1. C1 Co2 Mg1 Rh1 (Pmmm), Al dopant on a Mg site (Al_Mg), 1 in 6: HSE06 average DOS within approximately ±0.4 eV of the Fermi level 0.278 states/eV per atom, DOS spin polarization near EF -1.66 %, net spin magnetisation per cell 18.07 μ_B, highest spin magnetic moment among all atomic sites 1.848 μ_B
2. Cr1 N6 Ti4 V1 (C2/m), neutral Cr on the Ti site (Cr_Ti) (site 2 of 2), 24-atom cell: r2SCAN (remark: doubtful) mean radial displacement of the defect's first coordination shell (positive outward) -0.021 Å, greatest distance moved by any host atom 0.075 Å